{"compound": "Sr2NiTeO6", "space_group": "Fm-3m", "method": "r2SCAN+U", "magnitude of e²qQ/h at the Ni site [MHz]": 0.331, "highest-frequency Ni NQR line [MHz]": 0.166, "zz component of the Te electric-field-gradient tensor in its principal axis system [×10²¹ V/m²]": 0.099, "η_Q(Te)": 0.00, "zz component of the O electric-field-gradient tensor in its principal axis system [×10²¹ V/m²]": 12.0, "η_Q(O)": 0.00}
{"compound": "NNb3Si", "space_group": "No. 63", "method": "r2SCAN", "number of electrons in occupied 4d states per Nb atom": 4.1, "E_F-referenced center of mass of the occupied Nb 4d partial DOS [eV]": -3.06, "number of electrons in occupied 3p states per Si atom": 2.8, "E_F-referenced center of mass of the occupied Si 3p partial DOS [eV]": -3.87, "number of electrons in occupied 2p states per N atom": 4.0, "E_F-referenced center of mass of the occupied N 2p partial DOS [eV]": -6.02}